formula, space group, case, method, remark, result
ceria (CeO2), Fm-3m, "Rh on Ce's site, with the pure elements as reservoirs", rev-vdW-DF2 with HSE06 band edges, not checked against measurements, formation energy with the Fermi level at midgap 10.97 eV; preferred defect charge q with the electron chemical potential at mid-gap 1 e
Rh(acac)(CO)2 adsorbed on Rh(211) precovered with 5.6 CH3 per nm², -, "1.78 nm² cell, acac: acetylacetonate", optB88-vdW//rev-vdW-DF2, the same calculation in rev-vdW-DF2 missed its lab check on clean surfaces, chemisorption or physisorption energy (negative if bound) -2.33 eV
GaInZnO4, R3m, "antimony atom occupying a zinc lattice site (Sb_Zn), ordered model, q = +2, S = 1/2, without phonon-carrier scattering, n_def = 1×10²⁰ cm⁻³", HSE06 (partly with r2SCAN force constants) + T-matrix and Boltzmann transport, "the same calculation in r2SCAN missed its lab check on dopants that give free carriers; leaves out scattering by the defect's spin or reorientation; the real, disordered material conducts heat much less well", mean inverse phonon lifetime at 0.5 THz from the defect mass difference alone 0.0038 ns⁻¹; mean inverse phonon lifetime at 1 THz from the defect mass difference alone 0.073 ns⁻¹; mean inverse phonon lifetime at 1.5 THz from the defect mass difference alone 0.52 ns⁻¹; mean inverse phonon lifetime at 2 THz from the defect mass difference alone 2.7 ns⁻¹; mean inverse phonon lifetime at 3 THz from the defect mass difference alone 25 ns⁻¹; mean inverse phonon lifetime at 4 THz from the defect mass difference alone 40 ns⁻¹
zinc-blende GaAs, F-43m, "Si on Ga's site next to a vacancy of As, charge +1, spin 1/2, about Cs symmetry, nucleus: As with 4 Ga at 2.44 to 2.50 Å, 6.13 Å from the atom with the most spin, mean of 2 alike", HSE, this charge is never the stable one; the isotropic part lacks core polarization; in a test radical the isotropic part was over 25% off the all-electron value, "principal HFCC A(⁷⁵As), smallest in magnitude 55.1 MHz; principal HFCC A(⁷⁵As), intermediate in magnitude 56.5 MHz; largest-magnitude principal value of the ⁷⁵As hyperfine tensor 88.4 MHz"
hydroxylated rutile SnO2(110) with 4.7 terminal and 4.7 bridging OH per nm², -, "adsorbed product of the step OH* + MeSO3H → O3SMe* + H2O, at a coverage of 0.78/nm²", r2SCAN on r2SCAN+rVV10 geometries, the product may have lower forms, change in vacuum level on adsorption (after minus before) 0.02 eV
ZnSe, -, "aluminum–lithium complex (Al_Zn–Li_Zn), charge 0, Cs symmetry, local vibrational mode: the 2nd highest of 6", r²SCAN, -, fraction of the mode's kinetic energy localized on the defect's Li atom 0.94; higher of the kinetic energy distribution (KED) fractions for the 2 selenium atoms 2.46 Å from the defect's lithium 0.03; fraction of the mode's kinetic energy on a Se atom 2.46 Å from the defect's Li atom (smaller fraction of 2 such atoms) 0.03; displacement angle θ relative to ⟨110⟩ (defect Li) 2 °
RuSi, Pm-3m, "Ge solute, rich limits from the elemental reference phases or the onset of spontaneous vacancy formation, neglecting secondary compound phases", r²SCAN, this method missed its lab check, "equilibrium E_a for Si-vacancy-assisted diffusion from the ground-state site, Ru-rich 1.83 eV; activation energy for Si-vacancy-mediated diffusion at equilibrium under Si-rich conditions, referenced to the most stable site 2.10 eV"
amorphous SiO2 with a surface OH density of 4.1 nm⁻², -, "etch step (*O)SiF3 + H(g) → *OH + SiF3(g) (H• breaking the last Si-O back bond, from the O side; once the site has reacted with 2 HF), pre-reaction Si–F 1.56/1.57/1.57 Å, Si–O 1.60 Å at the reacting Si, 1.60 Å bond cleaved, 1.45 nm² in-plane cell", HSE06-D3(BJ)//r2SCAN+rVV10, "one patch of a glass that a learned potential made; one site of one small amorphous model; the surface is metastable, as it has a lower form", "calculated gap between the highest occupied and lowest unoccupied levels of the thin slab before reaction, including surface states 7.53 eV; slab HOMO energy vs. vacuum before the reaction step -9.13 eV; lowest unoccupied level of the slab relative to the vacuum level before reaction -1.60 eV; calculated band gap E_g of the thin slab after reaction (surface states included, any gas-phase product removed) 7.56 eV; E_HOMO − E_vac of the slab (after the step, any gaseous product desorbed) -8.95 eV; lowest unoccupied eigenvalue of the reacted slab, referenced to the vacuum level, with no gas-phase products present -1.39 eV"
the third intermediate in the aqueous cleavage of the Si-O bond of SiF3-OGa(OH)2(H2O) (a cluster model of a silicate of Ga) by F⁻, -, "3 further explicit waters, etchant at 1 mol/L, associative path; at this point: adduct", B3LYP-D4/C-PCM, -, internuclear distance of the scissile Si–O bond to the leaving group 1.820 angstrom
regular Si-Si bond with added 2 F near the interface of SiO2 on Si0.5Ge0.5(001) strained to Si, -, "d_int = 1.6 Å (in Si0.5Ge0.5, from interface #1)", HISS, one site in one model; not checked against measurements, "binding energy against dissociation into 2 free F atoms (positive = bound), with charge +1 conserved 9.97 eV"
RuF5* → RuF4* + F* on Ru(0001) precovered with 11.8 F/nm², -, lateral cell area: 1.02 nm², harmonic transition-state theory on r2SCAN+rVV10//rev-vdW-DF2, "the same calculation in rev-vdW-DF2 missed its lab check on clean surfaces' barriers; the barrier may be too high, as the path starts above the reactants' lowest state; may be too fast, as any rise to the separated fragments isn't counted", decadic logarithm of the reactive sticking coefficient at 300 °C in the absence of blocking by the layer -5.2
amorphous In-Ga-O with In:Ga = 1:5, -, "O atom (of a hydroxyl; neighbours Ga at 1.84 Å (which has 4 O), Ga at 1.89 Å (5 O); H at 1.027 Å; 1.03 Å from the defect) at interstitial H (charge +1; as a hydroxyl; nearest metals Ga at 2.3 Å, Ga at 2.5 Å, In at 2.8 Å, Ga at 2.8 Å and In at 3.3 Å), spectrum broadened by 1 eV, photon energies calibrated using the experimental ZnO peak", r2SCAN with a full core hole, such values missed their lab check; a learned potential made the glass; includes a lasting rearrangement of the glass, O K-edge XANES onset energy at σ = 0.25 Mb 533.40 eV; spectral centroid E_c of the oxygen K-edge absorption in the range 528 to 548 eV 539.95 eV; 1st peak energy in O K-XANES (of 2 peaks) 535.8 eV; energy position of oxygen K-edge XANES peak 2 of 2 539.8 eV
fluorite-type CoSi2, -, yttrium atom occupying a cobalt lattice site (Y_Co), r²SCAN, not checked against measurements, "V_rel 22.7 Å³; minimum dE_f/dε over defect orientations for biaxial tensile strain in the (001) plane -257 meV/%; biaxial strain coefficient of the defect formation energy ((001) plane, tensile positive), highest value over all orientations -156 meV/%; rate of change of the formation energy with uniaxial-stress tensile strain along [100], lowest value over orientations -112 meV/%; strain sensitivity of the defect formation energy under [100] uniaxial tensile stress, signed maximum over orientations -49 meV/%"
hydroxyl-terminated α-Al2O3(0001) at a bridging OH coverage of 15.3 nm⁻², -, "Al atom (in C4H13AlN; bonded to 2 H and N, and to 2 O of the surface) of the adsorbed product of the step O-H* + AlH3(NEtMe2) → O-AlH2(NEtMe2)* + H2, at a coverage of 0.73/nm²", PBEsol ΔSCF on r2SCAN+rVV10 geometries, "its lab check passed, but had no case like this; its calibration, in a metal, may not carry over; the product may have lower forms", "Al 2p3/2 binding energy (referenced to the vacuum level of the adsorbate-free surface, calibrated to one measured line) 77.20 eV"
reaction Co(CH2CHCH2)(CO)3(g) + 1/2 H2(g) → Co(s) + CH3CHCH2(g) + 3 CO(g), -, -, RPBE//rev-vdW-DF2, "this method missed its lab check, putting depositions too far uphill", ZPE-uncorrected reaction energy (electronic energies only) 1.57 eV; reaction Gibbs energy at 200 °C with all gaseous species at partial pressures of 1 bar -0.34 eV; reaction Gibbs energy at 300 °C with all gaseous species at partial pressures of 1 bar -0.72 eV; reaction Gibbs energy at 400 °C with all gaseous species at partial pressures of 1 bar -1.09 eV
unpassivated Si(100) with a p(2×2) buckled-dimer reconstruction, -, "reaction Si(OEt)4 → Si(OEt)3* + OEt* (dissociative adsorption), lateral cell size 1.18 nm²", r2SCAN+rVV10, this method missed its lab check on barriers, ΔE‡ relative to the adsorbed reactants 0.45 eV; ΔE‡ relative to separated reactants -1.23 eV; activation energy of the backward reaction 1.50 eV; overall ΔE‡ (greatest rise from any state to any that follows it) 0.45 eV
GaN, -, "calcium–lithium complex (Ca_Ga–Li_i), charge +1, spin 1/2, about Cs symmetry, nucleus: N with 4 Ga at 1.92 to 1.95 Å, 2.81 Å from the atom with the most spin, mean of 2 alike", PBEsol on HSE06 geometries, -, a_iso(¹⁴N) 2.42 MHz; dipolar hyperfine coupling T of ¹⁴N (A∥ = A_iso + 2T) 3.65 MHz; quadrupolar coupling constant C_Q for nitrogen-14 0.32 MHz; Voronoi atomic spin population ρ 0.068 electrons
Hf at the Σ13 (320)[001] STGB in fcc Cu, -, "solute on the Cu site 2.7 Å away from the interface plane, boundary area of 0.69 nm² per solute atom", r²SCAN, this method missed its lab check, segregation energy relative to a substitutional site in bulk Cu (negative = favorable segregation) -0.76 eV
solid W(C5H8N2)(CO)5 (C5H8N2 has SMILES Cn1[c-][n+](C)cc1), -, "molecular crystal, space group Cc, 4 formula units per primitive cell, hypothetical packing copied from the Cr analogue", rev-vdW-DF2, "this method missed its lab check on differences between like compounds; probably too high, as the crystal has no thermal expansion or disorder", sublimation entropy ΔS_sub at 298 K and 1 bar 244 J/(mol K)
the reaction Ni(iPr-amd)2(g) + 3 Al(N(CH3)2)3(g) → NiAl3(s) + HiPr-amd(g) + CH3CHCH2(g) + 9 CH3NCH2(g) + CH3CCH(g) + CH3CN(g) + 9/2 H2(g) + NH3(g), -, "HiPr-amd: N,N'-diisopropylacetamidine, iPr-amd: N,N'-diisopropylacetamidinate", rev-vdW-DF2, "this method missed its lab check, putting depositions too far uphill", ZPE-uncorrected reaction energy (electronic energies only) 14.15 eV; reaction Gibbs energy at 200 °C with all gaseous species at partial pressures of 1 bar 1.32 eV; reaction Gibbs energy at 300 °C with all gaseous species at partial pressures of 1 bar -0.95 eV; reaction Gibbs energy at 400 °C with all gaseous species at partial pressures of 1 bar -3.22 eV
non-crystalline Ga2O3, -, "Ga atom (neighbours O at 1.86, 1.96, 1.97, 1.97 and 2.01 Å; nearest metal Ga at 3.04 Å; 4.2 Å from the defect) at an O vacancy holding one H (charge 0; as H on metal; the missing O was bonded to 4 Ga; nearest metals Ga at 1.7 Å, Ga at 2.2 Å, Ga at 2.2 Å, Ga at 2.3 Å and Ga at 3.4 Å)", HSE06 on r2SCAN geometries, a learned potential made the glass; this form is never the stable one in HSE06, local s spin magnetization inside the PAW sphere 0.004 electrons; p-orbital spin population in the atom's PAW sphere 0.003 electrons; d spin density integrated over the atom's PAW sphere 0.001 electrons
the reaction N2H4* → NH2NH* + H* on Ir(211) precovered with 1.8 CH2CHCH2 per nm², -, 1.09 nm² cell, harmonic transition-state theory on rev-vdW-DF2, this method missed its lab check on clean surfaces' barriers, "decadic logarithm of the forward rate coefficient in s⁻¹ at 200 °C 9.0; decadic logarithm of the forward rate coefficient in s⁻¹ at 300 °C 9.7; decadic logarithm of the forward rate coefficient in s⁻¹ at 400 °C 10.2; log₁₀(k_−1/s⁻¹), reverse step, per site with θ = 1 for each reacting adsorbate, T = 300 °C 2.2"
[Ba(H2PO4)(H2O)8]+ in aqueous media, -, "capped square antiprismatic, singlet, ligand bound by 1 phosphoryl O, protonated at phosphoryl O ×2; ligand, in any protonation state: phosphate", B3LYP-D4/C-PCM with no outer waters, -, largest harmonic wavenumber 3853 cm^-1
the reaction SiBrCl2* → SiBrCl* + Cl* on Si-terminated Mo5Si3(110), -, -, rev-vdW-DF2, not checked against measurements, reaction energy with each species adsorbed separately -0.84 eV